crystal & space group & system & functional & remark & result \\
\hline
Cl2 Mo1 P2 W1 & P$\bar{6}$m2 & - & PBE+D3(BJ) & - & near-Fermi-level density of states (DOS, window half-width ≈ 0.2 eV) 0.673 states/eV per atom \\
SnGeO4 & P2/c & -2.4% biaxial strain in the (100) plane & DFT-r2SCAN & - & lowest zone-centre optic mode frequency (negative when imaginary) 160.6 cm-1; ⟨ε$_∞$⟩ 4.110; polarization-averaged long-wavelength refractive index 2.027 \\
Al5 As1 P4 & I$\bar{4}$ & - & DFT-PBEsol & - & v$_t$ (polycrystal) 4.093 km/s; Debye temperature (elastic) 492.6 K \\
S2 Se2 Si1 Sn1 & - & 2D sheet & HSE06@PBE & doubtful & ionization potential 6.55 eV \\